At the hybrid DFT (HSE06) level, Cr2AgS4 (space group Fd-3m) (two-up, two-down spin sequence) shows a theoretical electronic band gap of 0.0 eV.
At the MACE-MPA-0 (machine-learned potential) level, CsMg4PAs2 (space group P4/mmm) shows an E_form of -0.6 eV per atom.
At the rev-vdW-DF2 level, HfSbS4 (space group C2/m) shows a V/N of 23 Å^3/atom.
According to HSE06+D3, C24H14N2O2Te2 (space group P21/c) has a V/N of 11 Å^3/atom.
At the DFT (r2SCAN) level, UCuP2 (space group I4/mmm) ((001)-plane biaxial strain: +4.5%, cell clamped out of plane) shows a D(E) averaged from about 0.2 eV below to about 0.2 eV above EF of 0.709 states/eV per atom, a spin polarization ratio near the Fermi energy of 69.27 % and a maximum atom-resolved spin moment of 2.040 Bohr magnetons.
At the MS2 level, GeSi8C (space group R3m) (remark: doubtful: it includes the strain energy of another functional's geometry) shows an E_form of 0.2 eV per atom.
At the DFT (PBEsol) level, Mn4Sb2AsP (space group P-3m1) shows an elastic stiffness c13 of 97.28 GPa, an elastic stiffness c33 of 101.9 GPa, an elastic stiffness c44 of 78.95 GPa, a maximum atom-resolved spin moment of 2.752 Bohr magnetons, a ν (Hill average) of 0.356 and a longitudinal wave velocity of the polycrystalline aggregate of 4.344 km s⁻¹.
According to SevenNet-l3i5 (machine-learned potential), NbWRu2Rh2 (space group Imm2) has a V/N of 15 Å^3/atom.